DFT results

At the harmonic transition-state theory on r2SCAN+rVV10//rev-vdW-DF2 level, the reaction N2H4* → 2 NH2* on Rh(211) precovered with 1.7 (MeCp) per nm² (1.78 nm² cell) (remark: the same calculation in rev-vdW-DF2 missed its lab check on clean surfaces' barriers; the layer has a lower arrangement that the search missed; the slab's lower magnetic state isn't used) shows a log10(k_f/s⁻¹) at 200 °C of 8.5, a log10(k_f/s⁻¹) at 300 °C of 9.3, a log10(k_f/s⁻¹) at 400 °C of 9.9 and a log₁₀(k_−1/s⁻¹), reverse step, per site with θ = 1 for each reacting adsorbate, T = 300 °C of -12.5.

At the harmonic transition-state theory on RPBE//rev-vdW-DF2 level, the reaction ZrCpCl3* → Zr(cyclo[CCHCHCHCH])Cl3* + H* on Al-terminated D023-ZrAl3(110) (remark: further bonds break past the saddle) shows a log10(k_f/s⁻¹) at 200 °C of 3.0, a log10(k_f/s⁻¹) at 300 °C of 4.6, a log10(k_f/s⁻¹) at 400 °C of 5.8, a log₁₀(k_−1/s⁻¹), reverse step, per site with θ = 1 for each reacting adsorbate, T = 300 °C of 3.6 and a log10 of the reactive sticking probability at 300 °C of -13.1.

According to harmonic transition-state theory on rev-vdW-DF2, the reaction MoI4* + SiH3* → MoI3* + SiH3I* on Si-terminated Mo5Si3(110) (remark: this method missed its lab check on barriers; only an estimate, as no saddle converged) has a lg(k_f/s⁻¹) at 200 °C, site-normalised, unit coverages of 3.2, a lg(k_f/s⁻¹) at 300 °C, site-normalised, unit coverages of 4.8, a lg(k_f/s⁻¹) at 400 °C, site-normalised, unit coverages of 5.9 and a log₁₀(k_−1/s⁻¹), reverse step, per site with θ = 1 for each reacting adsorbate, T = 300 °C of -5.0.

According to harmonic transition-state theory on rev-vdW-DF2, the elementary reaction *Al(acac)I2 → *Al(acac)I + *I over Al/Ir-terminated IrAl(110) (acac: acetylacetonate) (remark: this method missed its lab check on barriers) has a log10(k_f/s⁻¹) at 200 °C of 11.6, a log10(k_f/s⁻¹) at 300 °C of 11.7, a log10(k_f/s⁻¹) at 400 °C of 11.9, a log₁₀(k_−1/s⁻¹), reverse step, per site with θ = 1 for each reacting adsorbate, T = 300 °C of 5.4 and a log10 of the reactive sticking probability at 300 °C of 0.0.

According to harmonic transition-state theory on rev-vdW-DF2, the decomposition of surface-bound MoOCl₃ to surface-bound MoCl₃ and O on Mo(110) with 3.6 coadsorbed C₂H₅ per nm² (1.12 nm² cell) (remark: this method missed its lab check on clean surfaces' barriers; it may split as it lands; the layer rearranges into a higher form than its reference, and a lower one may exist; only an estimate, as no saddle converged; may be too fast, as any rise to the separated fragments isn't counted) has a log10(k_f/s⁻¹) at 200 °C of 9.5, a log10(k_f/s⁻¹) at 300 °C of 10.1 and a log10(k_f/s⁻¹) at 400 °C of 10.4.

At the harmonic transition-state theory on r2SCAN+rVV10//rev-vdW-DF2 level, the H-elimination step cyclo[CH(O)CHCHCH₂CHCH]* → cyclo[CH(O)CHCHCHCHCH]* + H* on an Ir(100) slab (remark: the same calculation in rev-vdW-DF2 missed its lab check on barriers) shows a log10(k_f/s⁻¹) at 200 °C of 8.2, a log10(k_f/s⁻¹) at 300 °C of 9.1, a log10(k_f/s⁻¹) at 400 °C of 9.8 and a log₁₀(k_−1/s⁻¹), reverse step, per site with θ = 1 for each reacting adsorbate, T = 300 °C of 3.3.

According to harmonic transition-state theory on r2SCAN+rVV10//rev-vdW-DF2, the reaction RuCp2* → Ru(Cp)* + (Cp)* on Ru(0001) precovered with 3.8 CO per nm² (1.59 nm² cell) (remark: the same calculation in rev-vdW-DF2 missed its lab check on clean surfaces' barriers; the saddle is mainly another motion than the bond's breaking; may be too fast, as any rise to the separated fragments isn't counted) has a log10(k_f/s⁻¹) at 200 °C of -1.3, a log10(k_f/s⁻¹) at 300 °C of 1.1 and a log10(k_f/s⁻¹) at 400 °C of 2.8.

At the harmonic transition-state theory on r2SCAN+rVV10//rev-vdW-DF2 level, SiH₃CH₃* → CH₃* + SiH₃* on C54-TiSi₂(111) (Si-terminated) with 10.3 Cl/nm² preadsorbed (1.36 nm² cell) (remark: the same calculation in rev-vdW-DF2 missed its lab check on clean surfaces' barriers; the surface itself rearranges; the layer rearranges into a lower form than its reference; the layer has a lower arrangement that the search missed; the barrier may be too high, as the path starts above the reactants' lowest state; counts from the reactant's rearranged layer; the top may be too high, as its layer is in a higher form than the reactant's; may include a further rebuilding of the surface) shows a log10(k_f/s⁻¹) at 200 °C of -21.0, a log10(k_f/s⁻¹) at 300 °C of -15.5 and a log10(k_f/s⁻¹) at 400 °C of -11.7.

According to harmonic transition-state theory on optB88-vdW//rev-vdW-DF2, splitting of Co(CH₂CHCH₂)(CO)₂* into Co(CO)₂* + CH₂CHCH₂* on the mixed cobalt/silicon-terminated CoSi₂(110) surface (remark: the same calculation in rev-vdW-DF2 missed its lab check on barriers; the barrier may be too low, as DFT didn't follow the whole path) has a log10(k_f/s⁻¹) at 200 °C of 7.2, a log10(k_f/s⁻¹) at 300 °C of 8.3, a log10(k_f/s⁻¹) at 400 °C of 9.2 and a log₁₀(k_−1/s⁻¹), reverse step, per site with θ = 1 for each reacting adsorbate, T = 300 °C of 5.9.

At the harmonic transition-state theory on RPBE//rev-vdW-DF2 level, H loss from Si₃H₈* to give SiH₃SiH₂SiH₂* and H* on the Si-terminated (110) facet of Mo₃Si already carrying 14.8 F adatoms per nm² (1.35 nm² cell) (remark: the surface itself rearranges; the layer rearranges into a lower form than its reference; it may split as it lands; the layer has a lower arrangement that the search missed; counts from the reactant's rearranged layer; the top may be too high, as its layer is in a higher form than the reactant's; may include a further rebuilding of the surface; the reactant is unbound in this method, so this means little) shows a log10(k_f/s⁻¹) at 200 °C of -2.4, a log10(k_f/s⁻¹) at 300 °C of -0.1 and a log10(k_f/s⁻¹) at 400 °C of 1.6.

According to harmonic transition-state theory on rev-vdW-DF2, the NiSi(010) surface step CH₂CO(ad) → CH₂C(ad) + O(ad) (Ni/Si-terminated, cell edges b < a < c) (remark: this method missed its lab check on barriers) has a log10(k_f/s⁻¹) at 200 °C of -2.1, a log10(k_f/s⁻¹) at 300 °C of 0.6, a log10(k_f/s⁻¹) at 400 °C of 2.5, a log₁₀(k_−1/s⁻¹), reverse step, per site with θ = 1 for each reacting adsorbate, T = 300 °C of -7.1 and a log10 of the reactive sticking probability at 300 °C of 0.0.

At the harmonic transition-state theory on RPBE//rev-vdW-DF2 level, the step Al(CH₃)₂ClI* + Cu* -> Al(CH₃)ClI* + Cu(CH₃)* over Al/Cu-terminated θ CuAl₂(101) shows a lg(k_f/s⁻¹) at 200 °C, site-normalised, unit coverages of -2.8, a lg(k_f/s⁻¹) at 300 °C, site-normalised, unit coverages of -0.2, a lg(k_f/s⁻¹) at 400 °C, site-normalised, unit coverages of 1.6 and a log₁₀(k_−1/s⁻¹), reverse step, per site with θ = 1 for each reacting adsorbate, T = 300 °C of 0.8.

At the harmonic transition-state theory on optB88-vdW//rev-vdW-DF2 level, the reaction PtCl2(CO)2* → PtCl2(CO)* + CO* on Si-terminated PtSi(011) (axes b < a < c) precovered with 15.8 Si per nm² (1.58 nm² cell) (remark: the same calculation in rev-vdW-DF2 missed its lab check on clean surfaces' barriers; the surface itself rearranges; an adsorbed state may be short-lived; the search may have missed a lower arrangement of the layer; only an estimate, as no saddle converged; may be too fast, as any rise to the separated fragments isn't counted) shows a log10(k_f/s⁻¹) at 200 °C of 9.4, a log10(k_f/s⁻¹) at 300 °C of 10.3 and a log10(k_f/s⁻¹) at 400 °C of 11.0.

According to harmonic transition-state theory on optB88-vdW//rev-vdW-DF2, the surface step SiH₃Cl* → SiH₂Cl* + H* on the Ni termination of δ-Ni₂Si(100) (cell axes b < a < c) covered beforehand with 2.9 PF₃ per nm² (1.05 nm² cell) (remark: the same calculation in rev-vdW-DF2 missed its lab check on clean surfaces' barriers; an adsorbed state may be short-lived; it may split as it lands) has a log10(k_f/s⁻¹) at 200 °C of 13.0, a log10(k_f/s⁻¹) at 300 °C of 13.0 and a log10(k_f/s⁻¹) at 400 °C of 13.0.

At the harmonic transition-state theory on r2SCAN+rVV10//rev-vdW-DF2 level, Cl loss from SiCl₄* to give SiCl₃* and Cl* on the Si-terminated (112) facet of tetragonal-phase WSi₂ already covered by 8.0 Cl adatoms per nm² (1.24 nm² cell) (remark: the same calculation in rev-vdW-DF2 missed its lab check on clean surfaces' barriers; the surface itself rearranges; the layer has a lower arrangement that the search missed; the barrier may be too high, as the path starts above the reactants' lowest state; the layer rearranges into a higher form than its reference, and a lower one may exist; may include a further rebuilding of the surface; may be too fast, as any rise to the separated fragments isn't counted) shows a log10(k_f/s⁻¹) at 200 °C of -22.7, a log10(k_f/s⁻¹) at 300 °C of -16.7 and a log10(k_f/s⁻¹) at 400 °C of -12.5.

According to harmonic transition-state theory on r2SCAN+rVV10//rev-vdW-DF2, the surface reaction Al(CH₃CH(CH₂)CH₃)(C5H5)(ad) → Al(C5H5)(ad) + CH₃CH(CH₂)CH₃(ad) on Al-terminated Ni₂Al₃ (101̄1) (remark: the same calculation in rev-vdW-DF2 missed its lab check on barriers) has a log10(k_f/s⁻¹) at 200 °C of 7.3, a log10(k_f/s⁻¹) at 300 °C of 8.3, a log10(k_f/s⁻¹) at 400 °C of 9.1 and a log₁₀(k_−1/s⁻¹), reverse step, per site with θ = 1 for each reacting adsorbate, T = 300 °C of 4.1.